DFT results

Compound  Space group  Functional  m*$_h$,b [m_0]  Hole mass m$_h$ at 18 degrees from [10$\bar{1}$] [m_0]  Hole mass m$_h$ at 28 degrees from [101] [m_0]
C$_5$H$_4$Br$_2$CuN  P2$_1$/c  r²SCAN+rVV10  2.0  25  41